Calculated properties

rev-vdW-DF2 run on TaCl₃* → TaCl₂* + Cl* on the Si-terminated TaSi₂(101̄2) surface (remark: the saddle is mainly another motion than the bond's breaking) finished: d(Ta–Cl) at the transition state for the bond being cleaved = 2.43 angstrom, abs(ν_imag) at the TS, rigid slab = 37 cm⁻¹, net adsorbate charge at the transition state from Bader analysis = -0.17 e, zero-point energy contribution to the forward activation barrier = -0.01 eV